DFT results

r²SCAN run on KBrO2F2 (space group Cmcm) finished: r2SCAN gap without the coupling = 4.72 eV
r²SCAN run on monoclinic SiP₂O₇ finished: r2SCAN gap without the coupling = 7.01 eV